crystal & space group & case & theory & remark & result & lab value \\
\hline
V8W & I4/mmm & - & PBEsol & without LO-TO splitting & highest zone-center phonon 268 cm⁻¹ & - \\
Cs2TlTiBr6 & I4/mmm & I substituting for Br, 1 in 18 & PBEsol & - & substitution energy 0.51 eV & - \\
NiAs-type MgTe & P63/mmc & Cl substituting for Te, 1 in 36 & OFR2 & - & calculated widest gap near the Fermi level 1.218 eV; calculated gap between filled and empty levels 0.000 eV & undoped MgTe (phase not stated): band gap 3.6 eV \\
RbTe & Pbam & Ba_Rb center, 1 in 16 & MACE-MPA-0 (machine-learned potential) & - & substitution energy -1.35 eV & - \\
TaWMo4 & Cmmm & - & r2SCAN & - & volume 16.1 Å³ per atom & - \\
GeTe2 (001) & C2/c & 14.4 Å film & AM05 & - & ionization energy 5.23 eV & - \\
LaVO4 & P4/nbm & (100) surface, 8.6 Å film & r2SCAN & - & surface energy 0.53 J/m² & - \\
HfNi2Si2 & I4/mmm & Ca_Hf center, 1 in 5 & r2SCAN & - & substitution energy 0.87 eV & - \\